GGA-PBEsol run on orthorhombic RbPbI2Br [Pmmm], P = 6 GPa finished: average electron effective mass = 0.24 m₀
GFN1-xTB (tight binding) run on rhombohedral Ga3AlO6 [R3], biaxially strained by +4.5% in the (0001) plane, cell otherwise fixed finished: strain-induced change in total energy = 41.96 meV/atom, average of the two in-plane principal stresses (tension taken as positive) = 13.00 GPa